According to r2SCAN+rVV10, HfPb₂S₄ (space group Pbam, orthorhombic) has a hole effective mass along [100] of 0.22 m0, a hole effective mass along the b axis of 0.45 m0 and a hole mass parallel to the c-axis of 0.46 m0.

At the r2SCAN+U level, CrMgTl₂F₆ (space group I4/mmm, tetragonal) shows a mh* (ab plane) of 6.7 m0.

According to r2SCAN+rVV10, LuDyCs₂S₄ (space group P3̄m1, trigonal) has a mh* (ab plane) of 0.75 m0 and a hole mass parallel to the c-axis of 16 m0.

According to r2SCAN+rVV10, Cs3Tl2NpCl9 (space group P-3m1) has a mh* (ab plane) of 0.77 m0 and a hole mass parallel to the c-axis of 1.6 m0.

According to r2SCAN+rVV10, BiSn₂Rb₂As (space group P3m1, trigonal) has a mh* (ab plane) of 0.28 m0 and a hole mass parallel to the c-axis of 10 m0.

At the r2SCAN+rVV10 level, InSnCl3 (space group R3c) shows a mh* (ab plane) of 3.4 m0 and a hole mass parallel to the c-axis of 7.4 m0.

According to r2SCAN+rVV10, PbS (lead monosulfide) (space group P2₁/m, monoclinic) has a mh at 22° to the (100) plane normal of 0.20 m0, an effective mass of holes in a direction inclined at 8° to [101] of 0.38 m0 and a hole effective mass along the b axis of 1.1 m0. When PbS (halite, Fm-3m) is measured, the hole mass is 0.1 m_e (density-of-states).

At the r2SCAN+U level, Zn₂MnP₂O₈ (space group P2₁/c, monoclinic) shows a hole effective mass at 2° from the a axis of 20 m0, a hole effective mass along the b axis of 31 m0 and an effective mass of holes at 2° to the ab-plane normal of 49 m0.

At the r2SCAN+rVV10 level, PbSr₃Se₄ (space group Pmmm, orthorhombic) shows a hole effective mass along the b axis of 0.21 m0, a hole mass parallel to the c-axis of 1.1 m0 and a hole effective mass along [100] of 1.9 m0.

According to r2SCAN+rVV10, PuCs₂O₂Br₄ (space group P2₁/c, monoclinic) has a hole effective mass along the b axis of 6.2 m0, a hole effective mass at 4 degrees from the crystallographic c direction of 7.4 m0 and a mh at 4° to the (100) plane normal of 34 m0.

At the r2SCAN level, La5GdN6 (space group P1) shows an effective hole mass mh parallel to [011] of 0.32 m0, an effective mass of holes in a direction inclined at 8° to [011̄] of 2.0 m0 and a mh at 8° to the (100) plane normal of 2.2 m0.

At the r2SCAN+rVV10 level, HgAs (space group R-3m) shows a mh* (ab plane) of 3.8 m0 and a hole mass parallel to the c-axis of 0.078 m0.

According to r2SCAN, PuCa₂Tl₂O₆ (space group C2/m, monoclinic) has a hole effective mass along the b axis of 3.8 m0, a hole effective mass at 6 degrees from the crystallographic c direction of 4.9 m0 and a mh at 6° to the (100) plane normal of 6.5 m0.

At the r2SCAN+U level, 6H-strontium manganese trioxide (space group P6₃/mmc, hexagonal) shows a mh* (ab plane) of 1.3 m0 and a hole mass parallel to the c-axis of 3.4 m0.

At the r2SCAN+U level, MnCuLiCl₆ (space group P4₂nm, tetragonal) shows a mh* (ab plane) of 3.6 m0 and a hole mass parallel to the c-axis of 1.4 m0.

According to r2SCAN+rVV10, AlKCs₂P₂ (space group Ibam, orthorhombic) has a hole mass parallel to the c-axis of 0.69 m0, a hole effective mass along [100] of 0.87 m0 and a hole effective mass along the b axis of 6.8 m0.

At the r2SCAN level, Al₁₁AgO₁₇ (space group Cmcm, orthorhombic) shows a hole effective mass along [100] of 4.2 m0 and a hole mass parallel to the c-axis of 24 m0.

According to r2SCAN+rVV10, ZrP2Se7 (space group Fddd) has a hole mass parallel to the c-axis of 0.89 m0, a hole effective mass along the b axis of 1.7 m0 and a hole effective mass along [100] of 2.5 m0.

According to r2SCAN, ZnHfPN (space group R3̄m, rhombohedral) has a mh* (ab plane) of 0.28 m0 and a hole mass parallel to the c-axis of 1.1 m0.

According to r2SCAN+U, Cs2LiCrO4 (space group Cc) has a hole effective mass at 25° from the a axis of 11 m0 and an effective mass of holes in a direction inclined at 11° to [101] of 23 m0.

According to r2SCAN+rVV10, Bi₃SBr₇ (space group P3m1, trigonal) has a mh* (ab plane) of 2.5 m0 and a hole mass parallel to the c-axis of 6.3 m0.

At the r2SCAN level, Y₃SbS₆ (space group Cmc2₁, orthorhombic) shows a hole mass parallel to the c-axis of 1.2 m0, a hole effective mass along the b axis of 2.5 m0 and a hole effective mass along [100] of 3.2 m0.

According to r2SCAN, Ti₃Am₂K₂O₁₀ (space group Fmm2, orthorhombic) has a hole mass parallel to the c-axis of 1.3 m0 and a hole effective mass along [100] of 6.4 m0.

According to r2SCAN, ZnAgF₆ (space group R3̄, rhombohedral) has a mh* (ab plane) of 3.6 m0 and a hole mass parallel to the c-axis of 3.1 m0.